{"formula": "LaIrFeB2", "sg": "I-4m2", "xc": "HSE06", "calculated band-gap energy [eV]": 0.00}
{"formula": "AlInZn3Se6", "sg": "R3, No. 146", "xc": "LDA", "calculated band-gap energy [eV]": 1.12}
{"formula": "AgLi3H4Se4", "sg": "P2, No. 3", "xc": "r2SCAN", "calculated band-gap energy [eV]": 2.68}
{"formula": "Hf2Zr2S7Se", "sg": "P3m1", "xc": "HSE06+D3", "calculated band-gap energy [eV]": 1.17}